First-principles data

Formula & Symmetry & System & Method & Remark & Result \\
\hline
the gas-phase ion-pair formation e⁻ + Nb(SiH3)Cl4 → Nb(SiH3)Cl3⁺ + Cl⁻ + e⁻ & - & - & CCSD(T)//ωB97X-D3(BJ) & not checked against measurements & thermochemical threshold energy at 0 K 7.42 eV \\
α-AlF3(01-12) at its fivefold site & - & ligand transfer F* + B(CH3)3 → CH3* + BF(CH3)2, which hands CH3 to a top Al atom (originally bonded to 5 F), 1.92 nm² cell & ωB97M-V//r²SCAN+rVV10 & r2SCAN+rVV10 missed its lab check on barriers & activation barrier (from the adsorbed state) 0.70 eV; transition-state energy (relative to the separated reactants) 0.00 eV; reverse barrier (from the adsorbed products) 0.17 eV; overall barrier (largest rise from any state to a later one, desorption included) 1.90 eV \\
a single Al adatom on W(110) under 1.5% of biaxial tension & - & - & PBEsol & the same calculation in r2SCAN+rVV10 missed its lab check on metal adatoms & adsorption energy from the free atom (negative if bound) -4.402 eV \\
InAlP$_2$ in the P-4m2 structure with 3.12% substitution of Al by Be (3.4×10²⁰ cm⁻³) & - & ordered-alloy model without spin-orbit coupling, periodic arrangement of neutral dopant atoms, undoped bulk r2SCAN cell dimensions & LAK on r²SCAN geometries & the same calculation in HSE06 missed its lab check & calculated change in the band gap on doping (between the host-like band edges) -0.018 eV \\
rutile titania & P4$_2$/mnm & Y on the Ti site, M$_{tot}$ = 1 μ_B at q = 0, M$_{tot}$ = 0 μ_B at q = -1 & DD-r²SCAN & depends on the cell's size; such values missed their lab check & effective phonon energy (charge 0, along the 0/-1 configuration coordinate) 33 meV; relaxation energy (charge -1, from the geometry of charge 0) 1.38 eV; Huang Rhys factor (charge -1, from the geometry of charge 0) 33; effective phonon energy (charge -1, along the 0/-1 configuration coordinate) 36 meV; emission width at 0 K (electron capture at charge 0) 0.58 eV \\
reaction Ir(C2H4)2(Cp)* → Ir(cyclo[CCHCHCHCH])(C2H4)2* + H* on Ir(111) precovered with 1.2 (Cp) per nm² & - & lateral cell area: 1.61 nm² & rev-vdW-DF2 & this method missed its lab check on clean surfaces' barriers & activation barrier from the adsorbed reactant 0.26 eV \\
elementary step SiClF$_3$* → SiClF$_2$* + F* at the Co/Si-terminated (110) surface of CoSi$_2$ & - & - & r²SCAN+rVV10//rev-vdW-DF2 & not checked against measurements & reaction energy (each species adsorbed separately) -0.46 eV \\
bare 4H-SiC(11$\bar{2}$0) & - & C atom (bonded to 3 H and Si; one of 3 alike) of intact adsorbed SiMe3(NMe2), at a coverage of 0.93/nm² & r²SCAN+rVV10 & at best metastable, as a reacted form is lower & bond length C-H 1.09 Å; bond length C-Si 1.87 Å; height above the adsorbate-free surface's top heavy atom 3.1 Å \\
the reaction RuO4* → RuO3* + O* on Ru/Si-terminated CsCl-type RuSi(110) precovered with 12.3 O per nm² & - & 0.97 nm² cell & rev-vdW-DF2 & this method missed its lab check on clean surfaces' barriers; the layer has a lower arrangement that the search missed; the barrier may be too high, as the path starts above the reactants' lowest state; the surface itself rearranges; the layer rearranges into a higher form than its reference, and a lower one may exist; the search may have missed a lower arrangement of the layer; may include a further rebuilding of the surface; any barrier to entering the layer is left out; an earlier saddle may be higher & energy of the transition state relative to the gas-phase reactant -3.54 eV \\
amorphous oxide of In and Zn in the atomic ratio 1:3 & - & Zn atom (bonded to 5 O; 3.39 Å from the defect) at an O vacancy holding one H (charge -1; as H on metal; the missing O was bonded to 1 In and 3 Zn; nearest metals Zn at 1.9 Å, Zn at 2.0 Å, Zn at 2.1 Å, In at 2.2 Å and Zn at 3.1 Å) & LAK on r²SCAN geometries & such values missed their lab check; a learned potential made the glass; it may ionize in a larger cell; metals trap two of the electrons, and in HSE06 such forms are almost never as stable as charge +1 & quadrupole coupling C_Q of ⁶⁷Zn 20.4 MHz \\
gaseous Si(NH2)(NMe2)2 & - & name: amidobis(dimethylamido)silicon & G0W0@ωB97X-D3(BJ)//ωB97X-D3(BJ) & not checked against measurements & binding energy of occupied level 19 (counted from the highest, with levels of like energy grouped) 20.7 eV; binding energy of occupied level 20 (counted from the highest, with levels of like energy grouped) 22.8 eV; binding energy of occupied level 21 (counted from the highest, with levels of like energy grouped) 26.4 eV; binding energy of occupied level 22 (counted from the highest, with levels of like energy grouped) 27.4 eV; binding energy of occupied level 23 (counted from the highest, with levels of like energy grouped) 27.8 eV \\
initially bare Ag(100), after adsorbing 6.0 F per nm² & - & reaction F(g) → F(surface), 1.33 nm² cell & r²SCAN+rVV10 & this method missed its lab check & mean reaction energy (from zero up to this coverage) -3.85 eV \\